Computed values

Task: estimate the vdW-DF-C09 result for CoCuAl₂ (space group Pmc2₁, No. 26) (remark: doubtful: it includes the strain energy of another functional's geometry).
Answer: energy of formation -0.32 eV/atom

Q: What does DFT (r2SCAN) give for the (010) surface of CdSb (space group Pbca) (8.3 Å film)?
A: The surface energy is 0.40 J/m2.

Task: estimate the DFT-LDA result for a 2D form of Al₂SeS (space group R3m, No. 160) (4-layer slab).
Answer: calculated smallest direct gap 2.303 eV

Task: estimate the DFT-LDA result for a (100)-oriented surface of NiSn (space group Pnma, No. 62) (8.8 Å slab) (remark: doubtful: it includes the strain energy of another functional's geometry).
Answer: surface energy 1.48 J/m2